Computed values

rhombohedral BaO3Ti (R3m), Ti-site Sn (Sn_Ti), -3% biaxial strain in the (0001) plane, 1/7 doping | PBEsol (remark: doubtful) | ΔE_sub 5.05 eV
AuCu4Y (F-43m), Y-site Hf (Hf_Y), site fraction 1/4 | PBE | ΔE_sub 0.49 eV
HfTiTe4 (P-3m1), Bi substituting for Hf, 1 in 4 | PET-MAD-S 1.6 (machine-learned potential) (remark: doubtful: it includes the strain energy of another functional's geometry) | ΔE_sub 2.93 eV
cubic SrTiO3 (Pm-3m), Ba substituting for Sr, 1 in 8 | PBE | ΔE_sub 0.40 eV